Computed values

We ran DFT (PBEsol) on a substitutional B impurity (B<sub>Mo</sub>) in Mo [Im-3m] (remark: not checked against measurements) and found that its ΔE<sub>f</sub> relative to the most stable B site is 0.22 eV.